We ran r²SCAN on β-phase Ga2O3 (C2/m) doped on Ga sites to Ce/(Ce + Ga) = 2.5 at.% (9.5×10²⁰ Ce atoms/cm³) (periodic array of neutral dopants, site beside 6 O, at the undoped r2SCAN lattice, no spin-orbit coupling) (remark: not checked against measurements; dopant states pin the Fermi level, so the carrier count is an estimate) and found that its mean energy of the minority-spin Ce f level in the conduction band (above the valence band edge) is 5.47 eV, its bottom of the minority-spin Ce f level in the conduction band (above the valence band edge) is 5.19 eV, its top of the minority-spin Ce f level in the conduction band (above the valence band edge) is 6.04 eV, its filling of the minority-spin Ce f level in the conduction band is 0.0 % and its share on Ce of the minority-spin Ce f level in the conduction band is 85 %.